Simulation summary

compound & space group & system & functional & electron affinity χ [eV] \\
\hline
rhombohedral AlCr₃VS₈ & R3m & (123̄2) facet, outermost layer S, subsurface CrS (out of Cr₂S₃), VS₂ (out of CrVS₄) and Al, from the bulk band edges & DFT (r2SCAN) & 5.59 \\
NaAlI4 & Pnma & (010) surface, ending in half a plane of I over NaAlI2, from the bulk band edges & r2SCAN+rVV10 & 2.89 \\
monoclinic WSiO₅ & C2/c & (110) facet, outermost layer Si, subsurface 2 O, from the bulk band edges & hybrid DFT (HSE06) & 5.39 \\
cubic PbTe₂ & Pa3̄ & (110) facet, outermost layer Te, subsurface Pb (out of Pb₂Te₂) and Te, from the bulk band edges & r2SCAN+rVV10 & 3.90 \\